First-principles data

We ran mBEEF on Au₂RhSc₃ (P4/mmm) and found that its enthalpy of formation is -1.0 eV atom⁻¹.
When HfIn₆Sc₄Ti (I4/mmm) is calculated with DFT (PBEsol), the enthalpy of formation is -0.4 eV atom⁻¹.
When LiVF6 (Fm-3m) is calculated with RPA@r2SCAN, the enthalpy of formation is -2.8 eV atom⁻¹.
When O₁₈Se₃Te₅ (R3) is calculated with r2SCAN+D3(BJ), the enthalpy of formation is -0.9 eV atom⁻¹.
We ran DFT (r2SCAN) on Ca₃Hf₂Sb₆Zr (Cm) and found that its enthalpy of formation is -0.9 eV atom⁻¹.
We ran mBEEF on NbO₄Ru (Cmmm) (remark: doubtful: the cells may be in different spin or electronic states, so their differences needn't come from the stated change) and found that its enthalpy of formation is -2.0 eV atom⁻¹.
When GaInPd₂ (Fm3̄m) is calculated with SevenNet-0 (machine-learned potential), the enthalpy of formation is -0.5 eV atom⁻¹.
We ran optB88-vdW on Al₂Ru₄TiW (P4/mmm) and found that its enthalpy of formation is -0.7 eV atom⁻¹.
When Bi2SbAsSe2Te4 (Pm) is calculated with rVV10, the enthalpy of formation is -0.2 eV atom⁻¹.
We ran hybrid DFT (HSE06) on CRuTiV (P3̄m1) (remark: doubtful: it includes the strain energy of another functional's geometry) and found that its enthalpy of formation is -0.6 eV atom⁻¹.
We ran DFT (r2SCAN) on YSc2GaC (P4/mmm) and found that its enthalpy of formation is -0.7 eV atom⁻¹.
When AlAs₂Ga₃P₂ (Pmm2) is calculated with DFT (PBEsol), the enthalpy of formation is -0.4 eV atom⁻¹.
We ran rev-vdW-DF2 on CN₂Nb₂Ti (Cm) (remark: doubtful: it includes the strain energy of another functional's geometry) and found that its enthalpy of formation is -1.1 eV atom⁻¹.
When Mg2ZnO3 (Immm) is calculated with SevenNet-0 (machine-learned potential), the enthalpy of formation is -2.3 eV atom⁻¹.
We ran DFT (PBEsol) on Ge₄Pb₃Si (Pmm2) and found that its enthalpy of formation is 0.3 eV atom⁻¹.
We ran MACE-MPA-0 (machine-learned potential) on B₈Cd₃Mg (P6/mmm) and found that its enthalpy of formation is 0.4 eV atom⁻¹.
When ZnAl3 (Cmmm) is calculated with hybrid DFT (HSE06), the enthalpy of formation is 0.0 eV atom⁻¹.
We ran PET-OMat-S (machine-learned potential) on Al₃In₅P₄Sb₄ (R3m) and found that its enthalpy of formation is -0.2 eV atom⁻¹.
When LuMn₂Sb₂ (P3̄m1) is calculated with DFT (PBEsol), the enthalpy of formation is -0.1 eV atom⁻¹.
We ran DFT (LDA) on CdMgO₄Zn₂ (Pmm2) (remark: doubtful: it includes the strain energy of another functional's geometry) and found that its enthalpy of formation is -1.8 eV atom⁻¹.
We ran DFT (PBEsol) on HfPt5 (Cmmm) and found that its enthalpy of formation is -0.7 eV atom⁻¹.
We ran DFT (PBEsol) on N₆TiZr₅ (P6̄m2) and found that its enthalpy of formation is -1.8 eV atom⁻¹.
When ZnPbP2 (I-42d) is calculated with PET-MAD-S 1.6 (machine-learned potential), the enthalpy of formation is -0.1 eV atom⁻¹.
When Si₆TaVW (Fmm2) is calculated with DFT (PBEsol), the enthalpy of formation is -0.5 eV atom⁻¹.